Calculated properties

Au2Zn (space group P6_3/mmc) | DFT-HSE06 | theoretical band gap 0.00 eV
GeSe2Sr (space group Pmc2_1) | DFT-HSE06 | theoretical band gap 1.17 eV
ordered Cs0.25Rb0.75Au (space group R-3m) | DFT-HSE06 | theoretical band gap 0.55 eV
O13Te6Zn (space group R-3) | DFT-HSE06 | theoretical band gap 4.26 eV
Sc2Se3 (space group C2/c) | DFT-HSE06 | theoretical band gap 1.38 eV; vs expt.: Sc2Se3 (Fddd): band gap = 2.13 eV
AlClH4Na2O4 (space group P4/nmm) | DFT-HSE06 | theoretical band gap 6.48 eV
RbPF6 (space group R-3m) | DFT-HSE06 | theoretical band gap 9.96 eV
Pd3GaO6 (space group Cmmm) | DFT-HSE06 | theoretical band gap 0.00 eV